Simulation summary

formula & space group & theory & V/N [A^3/atom] \\
\hline
Sr$_{5}$V$_{3}$O$_{13}$ & P-3 & r²SCAN+U & 15.2 \\
PbCu$_{7}$W$_{8}$O$_{32}$ & C2 & r²SCAN+U & 11.4 \\